Compound; System; Theory; Remark; Free-surface segregation energy from a substitutional site in bulk Ir (negative if bound) (solute left where the cleavage finds it) [eV]
fcc Ir Σ11 (113)[1-10] symmetric tilt grain boundary containing Nb solute; one solute per 0.86 nm² of boundary area; r2SCAN; not checked against measurements; 0.33